Simulation summary

| Compound | Symmetry | Method | Result |
|---|---|---|---|
| Nd4Si2O7Se3 | #141 | DFT-r2SCAN | volume 16.6 Å³ per atom |
| Cu9P8O32 | #2 | DFT-r2SCAN | states at the Fermi level 0.14 per eV per atom |